gas-phase reaction AlCl2(OCH2CF3) → AlCl2 + OCH2CF3 by ωB97M-V//PBE0-D3(BJ) (remark: not checked against measurements) -> DH_298 (bond dissociation enthalpy) 493.2 kJ mol⁻¹, ΔG_rxn at 298 K and 1 bar 436 kJ mol⁻¹, ΔG_rxn at 500 K and 1 bar 396 kJ mol⁻¹, ΔG_rxn at 700 K and 1 bar 356 kJ mol⁻¹
gas-phase reaction Cu(hfac)(C2Me2) → Cu(hfac) + butyne, C2Me2: 2-butyne, butyne: 2-butyne, hfac: hexafluoroacetylacetonato by r²SCAN-D4//PBE0-D3(BJ) (remark: this method missed its lab check) -> DH_298 (bond dissociation enthalpy) 205.9 kJ mol⁻¹
the gas-phase reaction MoCpEt(CO)3 → MoCpEt(CO)2 + CO by ωB97M-V//PBE0-D3(BJ) (remark: this method missed its lab check) -> DH_298 (bond dissociation enthalpy) 87.4 kJ mol⁻¹, ΔG_rxn at 298 K and 1 bar 42 kJ mol⁻¹, ΔG_rxn at 500 K and 1 bar 10 kJ mol⁻¹, ΔG_rxn at 700 K and 1 bar -22 kJ mol⁻¹
gas-phase reaction La(guan)3 → La(guan)2 + guan, guan: N,N'-diisopropyl-2-dimethylamidoguanidinato by ωB97M(2)//PBE0-D3(BJ) (remark: not checked against measurements; the functionals disagree widely) -> DH_298 (bond dissociation enthalpy) 477.5 kJ mol⁻¹
the gas-phase reaction Nb(CF3)Cl4 → NbCl4 + CF3 by ωB97M(2)//PBE0-D3(BJ) (remark: not checked against measurements) -> DH_298 (bond dissociation enthalpy) 146.8 kJ mol⁻¹
the gas-phase reaction HfCl3(NEtMe) → HfCl2(NEtMe) + Cl by r²SCAN-D4//PBE0-D3(BJ) (remark: not checked against measurements) -> DH_298 (bond dissociation enthalpy) 512.8 kJ mol⁻¹
the gas-phase reaction ZnCl(Me-amd) → ZnCl + Me-amd, Me-amd: N,N'-dimethylacetamidinato by CCSD(T)//PBE0-D3(BJ) (remark: not checked against measurements; the program warned about an electronic state) -> DH_298 (bond dissociation enthalpy) 404.5 kJ mol⁻¹
gas-phase reaction WOI4 → WOI3 + I by ωB97M(2)//PBE0-D3(BJ) -> DH_298 (bond dissociation enthalpy) 123.0 kJ mol⁻¹